DFT results

formula	system	functional	remark	result
reaction Hf(N(CH3)2)2(NH)* → Hf(HN(CH3)2)(N(CH3)2)N* on Hf/N-terminated HfN(100)	-	RPBE//rev-vdW-DF2	this method puts whole depositions too far uphill; the program warned about an electronic state	ΔrE for separately adsorbed species 0.64 eV
reaction MoH(Cp)* → MoH* + (Cp)* on Si-terminated Mo3Si(110)	-	rev-vdW-DF2	this method puts whole depositions too far uphill	ΔrE for separately adsorbed species 1.95 eV
clean molybdenum (110) surface	reaction [C5H4N]* + Mo(CO)6 → [C5H4N]Mo(CO)5* + CO at a full inhibitor layer of pyridine (bound by pyridine → C5H4N* + ½ H2; 4.6 per nm²), A = 1.54 nm² per cell	optB88-vdW//r2SCAN+rVV10	not checked against measurements	adsorbed-product state energy with respect to the isolated reactants 1.47 eV; reaction energy to the fully separated products, referenced to the separated reactants 1.90 eV
CH3NCH2O(a) → CH3NCH2(a) + O(a) on the Cu(111) facet	-	rev-vdW-DF2	not checked against measurements	ΔrE for separately adsorbed species 0.24 eV